Pt₅S₇Se₃ (P3m1, #156), uniaxial [1-100] strain of +1.6% | rev-vdW-DF2 | mean transverse strain ε_trans: -0.772 %
PtNiGe (Pmn2₁, #31) | DFT (r2SCAN) | mean atomic volume: 14.1 A^3/atom
TaCoCu (Cmcm), +3% shear strain between [001] and [010] | EAM (force field) | energy relative to the unstrained structure: 1.830 meV/atom | τ_shear: 1.471 GPa
Co₂NCl (P3m1, #156) | PET-OMat-S (machine-learned potential) | lowest ω_opt(Γ) (< 0 if imaginary): 85.76 1/cm
Ga₂AlAs₂Sb (Cm, #8) | DFT (PBE) | lattice constant a: 13.83 Å | lattice constant b: 4.174 Å | unit cell dimension c: 5.899 Å | mass density: 4.719 g/cm^3 | average nearest-neighbor distance: 2.518 Å | conventional unit cell angle β: 115.1 degrees
WN (Fm-3m, #225) | DFT (PBEsol) | formation energy: 0.12 eV atom⁻¹; vs expt.: WN (phase not stated): formation enthalpy -24 kJ/mol
InTe, 2D sheet, isotropic in-plane strain of -2% | DFT (PBEsol) | calculated energy gap: 1.64 eV
PtCu3Al8 (C2) | DFT (PBE) | mean Pt-site bond distance (CN = 10): 2.604 Å